Calculated properties

- Hf(OMe)4 adsorbed on Ru(0001), with a quarter layer of O in hcp hollows (2×2), molecular adsorbate, areal density 0.99 nm⁻²: vdW-DF2 shortest bond from adsorbate Hf to surface O 2.21 Å